When one Re atom on a free-standing graphene membrane with an O-substituted one-ring nanopore (6 C atoms missing, 6 rim atoms replaced by O) (as adsorbed) is calculated with r²SCAN+rVV10, the Bader charge of Re is 0.07 e, the Hirshfeld spin population of Re, N↑ − N↓ is 4.98 μB, the M$_{tot}$ is 5 μB and the nearest-neighbor Re–O distance is 3.62 Å.
We ran hybrid DFT (HSE06) on the P$_\text{O}$ defect in alpha-quartz SiO$_2$ in P3$_2$21 (charge +1, spin 1, about C1 symmetry, nucleus: O with 2 Si at 1.62 to 1.63 Å, 2.87 Å from the atom with the most spin) (remark: the ground state is unsure) and found that its isotropic ¹⁷O hyperfine constant A$_{iso}$ is -16.9 MHz, its ¹⁷O dipolar hyperfine coupling T (A∥ = a$_{iso}$ + 2T) is -4.02 MHz, its nuclear quadrupole coupling constant of ¹⁷O is -4.92 MHz, its η$_Q$ is 0.46, its Voronoi atomic spin population ρ is 0.059 electrons and its net s-electron spin within the atom's projector augmented-wave sphere is 0.004 electrons.